{"compound": "Y5AuTe4 (110) surface", "space_group": "I4/m", "method": "r²SCAN", "vacuum work function [eV]": 3.24}
{"compound": "Ba3Ag2S4", "space_group": "C2/m", "method": "r²SCAN", "formation energy from the elements [eV per atom]": -1.65}
{"compound": "BaNi3Si2", "space_group": "P6_3/mmc", "method": "r²SCAN", "bulk modulus B0 [GPa]": 99}
{"compound": "Au2SnSe3", "space_group": "Cc", "method": "r2SCAN+rVV10", "modulus of rigidity (G) [GPa]": 13, "Young's modulus E [GPa]": 32}
{"compound": "Rb4Mg3F10", "space_group": "I4/mmm", "method": "r²SCAN", "calculated band gap Eg [eV]": 7.61}
{"compound": "Co2ZnSi", "space_group": "P4/mmm", "system": "(103) surface, no spin", "method": "PBEsol", "surface energy γ [J/m²]": 2.16}
{"compound": "Rh3BSb (0001) surface", "space_group": "P6_3/m", "method": "r²SCAN", "vacuum work function [eV]": 4.68}
{"compound": "Lu16MgO24", "space_group": "R3", "system": "no spin", "method": "r²SCAN", "theoretical density [g/cm^3]": 9.48, "atomisation energy per atom [eV per atom]": 7.06}
{"compound": "BiSc7In24S48", "space_group": "R3", "method": "r2SCANh", "magnetic moment per atom [μB per atom]": 0.00}
{"compound": "CaAg2Al3", "space_group": "P6/mmm", "method": "r²SCAN", "magnetic moment per atom [μB per atom]": 0.00}
{"compound": "Sc6MoO12", "space_group": "R-3", "method": "HSE06", "calculated smallest direct gap [eV]": 3.93}
{"compound": "PrPdHg", "space_group": "P-62m", "method": "r²SCAN", "remark": "4f levels left out", "calculated band gap Eg [eV]": 0.00}